crystal & space group & case & functional & migration energy of interstitial copper [eV] \\
\hline
benitoite (BaTiSi$_{3}$O$_{9}$) & - & ion: Cu, by: interstitial, directions: 1 & r²SCAN (on a learned potential's structures, which DFT didn't relax again where its forces were small, with any size correction from that potential's own relaxations) & 1.29 \\
SrScB$_{3}$O$_{7}$ & No. 67 & ion: Cu, by: interstitial, directions: 1 & r²SCAN (on a learned potential's structures, which DFT didn't relax again where its forces were small, with any size correction from that potential's own relaxations) & 0.98 \\
layered perovskite strontium orthotitanate & - & ion: Cu, by: interstitial, directions: 1 & r²SCAN (on a learned potential's structures, which DFT didn't relax again where its forces were small, with any size correction from that potential's own relaxations) & 0.45 \\
Mg$_{6}$Al$_{2}$O$_{9}$ & No. 162 & ion: Cu, by: interstitial, directions: 1 & r²SCAN (on a learned potential's structures, which DFT didn't relax again where its forces were small, with any size correction from that potential's own relaxations) & 3.83 \\